First-principles data

## CsGdNiS3 in #11
r²SCAN+rVV10 results
formation energy: -1.52 eV per atom

## Rb2TlPaBr8 in #10
r²SCAN+rVV10 results
formation energy: -1.54 eV per atom